First-principles data

With LDA, we obtain for LiYCu4 [F-43m] a volume of 14 A^3/atom.
Calculations on CaPbTi2O6 [P4mm] with PBE yield a volume of 13 A^3/atom.